{"formula": "thermal ALD of PtSi on Si-terminated PtSi(011) (b < a < c setting) using PtCl2(CO)2 followed by Si2H6", "case": "doses: 10 Pa for 2 s then 100 Pa for 10 s, with 5 s purges", "xc": "a mean-field microkinetic model on rev-vdW-DF2 (worse than guessing on published processes)", "remark": "this model missed its lab check; growth from the precursor alone may be false; the model has no sink for the precursor's carbon, so any that stays limits growth; some by-products' volatility is assumed; saturation is unsure, as dense layers rebuild the surface; no growth of PtSi, with solid C favoured; that may be false, as this functional puts deposition too far uphill", "net Pt growth per cycle (100 °C) [atoms/nm²]": 0.00, "net Si growth per cycle (100 °C) [atoms/nm²]": 0.00}